Compound; Symmetry; System; Method; Remark; Result
wurtzite CdSe; P63mc, hexagonal; Co_Cd; r2SCAN+rVV10 with HSE06 band edges; "a charge may not be stable; this method missed its lab check"; "highest stable defect charge state 1 e; lowest value of q among the stable charge states 0.00 e"
β-Si3N4; -; B_Si-B_Si associate, charge -1, spin 1/2, about Cs symmetry, nucleus: Si with 4 N at 1.73 to 1.76 Å, 3.28 Å from the atom with the most spin, mean of 4 alike; PBEsol on HSE06 geometries; -; site spin magnetisation (Voronoi-cell integration) 0.001 electrons
gas-phase reaction Ti(NMe2)3(OEt) → Ti(NMe2)3(OH) + C2H4; -; -; transition-state theory on CCSD(T)//PBE0-D3(BJ); not checked against measurements; "log10 of the first-order rate coefficient at the high-pressure limit, in s⁻¹, at 200 °C -17.2; log10 of the first-order rate coefficient at the high-pressure limit, in s⁻¹, at 300 °C -11.8; log10 of the first-order rate coefficient at the high-pressure limit, in s⁻¹, at 400 °C -8.0"
InGaZnO4; P2/m; interstitial O, with its cations ordered, net spin 1 μB at charge +1 and 0 μB at charge 0; DD-r2SCAN; "from an extrapolated curve; such values missed their lab check"; "reorganization energy in charge state +1, from the optimized geometry of charge state 0 1.34 eV; Huang–Rhys factor in charge state +1, starting from the geometry of charge state 0 38"
zincblende Si0.5Ge0.5; F-43m, cubic; V_Si-V_Ge associate, an ordered alloy, charge -3, spin 1/2, about C1 symmetry, nucleus: Si with 4 Ge at 2.41 to 2.45 Å, 5.69 Å from the atom with the most spin; r2SCAN on HSE06 geometries; sensitive to the k-mesh; site spin magnetisation (Voronoi-cell integration) 0.046 electrons
gaseous WF(NH2); -; name: amidofluorotungsten; ωB97M-V//ωB97X-D3(BJ); a ground state's spin is unsure; "W 6s character of the vertically ionized orbital 62 %; W 5d character of the vertically ionized orbital 34 %; RMS radius of the vertically ionized orbital 1.7 Å"
H-terminated Ge(001)-(2×1); -; neutral B atom on Ge's site, 1.28 nm² surface cell; HSE06-D3(BJ)//r2SCAN+rVV10; r2SCAN+rVV10 missed its lab check; "segregation energy from layer 9 to layer 6, negative if favorable 0.01 eV; segregation energy from the ninth atomic layer to the top atomic layer, with that site's H gone to the gas as ½ H2 (negative if favourable) 0.58 eV"
clean Ru(0001) surface; -; "tricarbonyl(2,3-dimethylbutadiene)ruthenium adsorbed on a full inhibitor layer of acetylacetone (enol) (bound by Hacac → C5H7O2* + ½ H2; 2.5 per nm²), 1.57 nm² supercell"; transition-state theory on rev-vdW-DF2//r2SCAN+rVV10; "not checked against measurements; it binds more strongly between the inhibitors; rates may be too high at low temperature; with estimated vibrations"; log10 of the rate coefficient for molecular desorption in s⁻¹ at 150 °C 11.9
the reaction HCOOH* → CHOH* + O* on Mo(110) precovered with 6.2 O per nm²; -; 1.12 nm² cell; harmonic transition-state theory on rev-vdW-DF2; "this method missed its lab check on clean surfaces' barriers; the barrier may be too high, as the path starts above the reactants' lowest state; any barrier to entering the layer is left out"; common logarithm of the reaction probability per surface collision from the gas phase at 300 °C, layer blocking not included 0.0
wz-Al0.67Sc0.33N:Mg,Hf with 2.08% Mg and 2.08% Hf as percentages of all cation sites; -; stress-free, Al30Sc16HfMgN48 SQS supercell, one configuration; r2SCAN+rVV10; -; "cell volume divided by the number of cation sites 23.26 Å^3; c-to-a ratio 1.522; average internal parameter u 0.3968"
Cl-for-O substitution in amorphous In-Zn oxide with 5 In to every 1 Zn; -; in place of an O atom that had three In nearest neighbors at 2.04, 2.07 and 2.11 Å; DD-PBE0; "a learned potential made the glass; not checked against measurements; one site in one model"; transition level ε(+/-) measured down from the CBM -1.48 eV
the aqueous reaction H3PO4 + Ga(OH)2(OGa(OH)2(H2O))(H2O) → P(O)(OH)2(OGa(OH)2(H2O)) + Ga(OH)3(H2O); -; undissociated molecules at 1 mol/L in pure water, no explicit solvent; ωB97M-V/C-PCM//B3LYP-D4; checked against only a few measurements; G(products) − G(reactants) at 25 °C 5.4 kJ/mol
gas-phase reaction Si(nPr)(OMe)3 + NH3 → Si(nPr)(NH2)(OMe)2 + MeOH; -; -; transition-state theory on r2SCAN-D4//PBE0-D3(BJ); "not checked against measurements; the barrier from the reactants' complex may be much higher"; "decadic logarithm of the rate per molecule (s⁻¹) at T = 200 °C with 100 Pa of the co-reactant -11.1; decadic logarithm of the rate per molecule (s⁻¹) at T = 300 °C with 100 Pa of the co-reactant -8.8; decadic logarithm of the rate per molecule (s⁻¹) at T = 400 °C with 100 Pa of the co-reactant -7.2"
diffusion of the Si vacancy along the (114)[1-10] symmetric tilt grain boundary in C11b MoSi2; -; -; DFT (PBEsol); not checked against measurements; "migration barrier along [1-10] 0.27 eV; migration barrier along [22-1] 2.50 eV; lowest-direction migration energy relative to bulk -0.31 eV; migration barrier in the easiest direction minus the bulk's, plus the segregation energy -2.87 eV"
amorphous InGaZnO_x (In/Ga/Zn molar ratio 3/1/1); -; "O atom (bonded to 2 In and 2 Zn; 3.32 Å from the defect) at an O vacancy (charge +2; the missing O was bonded to 4 In; nearest metals In at 2.3 Å, In at 2.4 Å, In at 2.5 Å, In at 2.6 Å and In at 3.6 Å)"; DFT (r2SCAN); "not checked against measurements; a learned potential made the glass; without the cell's charged background, about 0.2 eV higher per unit of positive charge; with the core hole its sign may differ"; "initial-state O 1s core-level shift (CLS) from the mean O binding energy in the defect-free film 0.20 eV; initial-state chemical shift of the O 1s XPS binding energy from the same atom's defect-free value 0.20 eV"
monoclinic ZrO2; P21/c; Cu on Zr's site, charge +1, spin 1, about C1 symmetry, nucleus: O with 2 Zr at 2.07 to 2.10 Å and 1 O at 2.30 Å, 2.72 Å from the atom with the most spin; hybrid DFT (HSE06); a lower, rearranged state exists; p-projected spin magnetization within the atom's PAW sphere 0.615 electrons
aqueous cleavage of the Si-Si bond of Si(OSiH3)3-SiH3 (a cluster model of silicon under its native oxide) by water; -; associative pathway in pure water, 3 extra explicit H2O; PBE0-D3(BJ)/SMD//B3LYP-D4; "this method missed its lab check; the change with temperature is unreliable"; "common logarithm of the transition-state theory (TST) rate per bond per second in pure water at 80 °C -5.8; common logarithm of the transition-state theory (TST) rate per bond per second in pure water at 160 °C -3.9"
Al-site Ta at the [001] symmetric tilt Σ5 (210) boundary in the L1₂ intermetallic Al3Sc; -; Al-site substitution at the loosest site, GB area per solute 1.12 nm²; DFT (r2SCAN); not checked against measurements; solute binding energy relative to a substitutional site in bulk Al3Sc, negative if bound -0.41 eV
adsorbed WO2Cl2 on hydroxylated alpha-Al2O3(0001), 15.3 bridging OH/nm²; -; 0.73 intact molecules per nm²; HSE06-D3//r2SCAN+rVV10; "not checked against measurements; a bond of the surface opens"; adsorption energy, defined as E(adsorbate/surface) − E(surface) − E(free adsorbate) -1.41 eV
a-InZnO (In:Zn = 1:3); -; "O atom (bonded to 1 In and 3 Zn; 2.99 Å from the defect) at interstitial H (charge +1; as a hydroxyl; nearest metals Zn at 2.4 Å, Zn at 2.5 Å, Zn at 2.6 Å, In at 2.7 Å and Zn at 2.8 Å)"; LAK on r2SCAN geometries; "such values missed their lab check; a learned potential made the glass; includes a lasting rearrangement of the glass"; nuclear quadrupole coupling constant C_Q of ¹⁷O -3.02 MHz
clean W(110) surface; -; "reaction Mo(PhEt)2 → C16H19Mo* + H* (by C-H scission; Mo(PhEt)2 = bis(ethylbenzene)molybdenum) at a full inhibitor layer of (dimethylamino)trimethylsilane (bound by SiMe3(NMe2) → SiC5H14N* + ½ H2; 2.0 per nm²), 1.48 nm² periodic slab, gas held at 10 Pa"; transition-state theory on r2SCAN+rVV10; "not checked against measurements; a structure isn't fully relaxed; an unconfirmed saddle; assumes that the H is carried off; other bonds change too; the inhibitors move aside, over an unknown barrier; with estimated vibrations"; "log10 of the site-normalized net reaction rate in s⁻¹ at 150 °C, with competing channels neglected -4.0; log10 of the site-normalized net reaction rate in s⁻¹ at 250 °C, with competing channels neglected -3.8; log10 of the site-normalized net reaction rate in s⁻¹ at 350 °C, with competing channels neglected -3.7"
electron-impact cracking of SiClI2 gas to SiClI⁺ + I + 2e⁻; -; -; r2SCAN-D4//ωB97X-D3(BJ); not checked against measurements; thermodynamic threshold energy at 0 K 10.61 eV
gas-phase reaction MoO2Br2 + Si(OH)(OSiH3)3 → MoO2(OH)Br + SiBr(OSiH3)3; -; "second reactant: a molecular model of a lone silanol; surface modeled: silica"; r2SCAN-D4//ωB97X-D3(BJ); not checked against measurements; activation enthalpy at 298 K relative to the separated reactants on the singlet surface 81.4 kJ/mol
tetragonal (P42/nmc) HfO2 with La on 3.12% of the cation sites and F on 1.56% of the anion sites; -; stress-free, one quasi-random Hf31LaO63F cell; r2SCAN+rVV10; the tetragonal cell is distorted, and is tetragonal only on average; "Z*(La), mean 4.20 e; Z*(Hf), mean 5.23 e; Z*(O), mean -2.62 e; Z*(F), mean -1.56 e"